Computed values

1. AuPd2Mg3H3 (P-3m1, no. 164): r2SCAN crystallographic density Dx 7.41 g cm⁻³, E_hull (compound itself excluded from the hull) 54 meV/atom, atomisation energy per atom 3.04 eV per atom, density of states at the Fermi level 0.17 per eV per atom